Computed values

V₆SiC₄ [P6₃/mmc]; DFT (r2SCAN); density ρ: 5.61 g/cm^3; energy relative to competing phases: 82 meV/atom; cohesive energy: 6.32 eV atom⁻¹; DOS at E_F: 0.68 per eV per atom
MgBeSi₂P₄ [I4̄]; DD-r²SCANH; calculated energy gap: 2.15 eV